formula & symmetry & theory & remark & energy of mixing from MgGa2Se2Te2 and MgGa2S2Te2 in the P1 structure [meV/atom] \\
\hline
MgGa2SeSTe2 & P1 & HSE06 & doubtful: it includes the strain energy of another functional's geometry & 0.941 \\